| formula | space group | system | theory | remark | surface energy γ [J m-2] | expt. |
|---|---|---|---|---|---|---|
| (0 0 1)-oriented Ca3MgHf3ZrO12 surface | No. 1 | - | DFT-r2SCAN | - | 1.24 | - |
| (2 1 1)-oriented Zr3P surface | No. 86 | - | DFT-r2SCAN | - | 1.87 | - |
| (11-21)-oriented Zr2Te surface | No. 189 | - | DFT-r2SCAN | - | 0.95 | - |
| (3 3 1)-oriented TiNi6Si surface | No. 225 | ISPIN = 1 | DFT-r2SCAN | - | 2.51 | - |
| (0 1 0)-oriented MgZnIn2N2S2 surface | No. 29 | - | DFT-r2SCAN | - | 0.53 | - |
| (0 2 1)-oriented Sc3P surface | No. 62 | - | DFT-r2SCAN | - | 1.41 | - |
| Mn2Ga5 | P4/mbm | (110) surface | DFT-r2SCAN | - | 1.08 | - |
| (10-10)-oriented ErIr3B2 surface | No. 191 | - | DFT-r2SCAN | - | 2.31 | - |
| Ni3P (trinickel phosphide) | No. 82 | (1 3 0) facet, ISPIN = 1 | DFT-r2SCAN | - | 1.85 | - |
| Hf6PtAlSb | P-6 | (0001) surface | DFT-r2SCAN | - | 1.93 | - |
| (0 0 1)-oriented ThNi2RuBe2 surface | No. 65 | ISPIN = 1 | DFT-r2SCAN | - | 2.23 | - |
| (0 0 1)-oriented Zr9Te8 surface | No. 44 | - | DFT-r2SCAN | - | 0.74 | - |
| SiO2 (silicon(IV) oxide) | No. 169 | (10-10) facet | DFT-r2SCAN | - | 1.68 | SiO2 (quartz, P3121): surface energy = 1.03 J/m² (single crystal, (10-10) face, fracture surface energy, may include dissipation, double cantilever beam cleavage) |
| Tl2Hg4Zn3Sn3O16 | P2 | (001) surface | DFT-r2SCAN | - | 0.72 | - |
| (1 0 3)-oriented Li2ZnBe3B2O8 surface | No. 81 | - | DFT-r2SCAN | - | 1.40 | - |
| (1 1 0)-oriented TaNb6W3 surface | No. 11 | - | DFT-r2SCAN | - | 2.92 | - |
| (01-13)-oriented BaCuAlSi2S7 surface | No. 144 | - | DFT-r2SCAN | may be polar | 0.46 | - |
| (10-11)-oriented YCuIn surface | No. 189 | - | DFT-r2SCAN | - | 1.31 | - |
| (02-21)-oriented Ni3InSn surface | No. 166 | ISPIN = 1 | DFT-r2SCAN | - | 1.34 | - |
| (1 0 1)-oriented Cr5B6 surface | No. 65 | ISPIN = 1 | DFT-PBEsol | - | 2.94 | - |
| (20-21)-oriented Ti2GaN MAX phase surface | - | - | DFT-r2SCAN | - | 1.90 | - |
| (3 1 0)-oriented HfTi3O surface | No. 221 | - | DFT-PBEsol | - | 2.11 | - |
| (1 1 2)-oriented ZrOsB surface | No. 109 | - | DFT-r2SCAN | perhaps lowered by a distortion | 1.62 | - |
| (0 0 1)-oriented Pt4InSn surface | No. 38 | - | DFT-r2SCAN | - | 0.98 | - |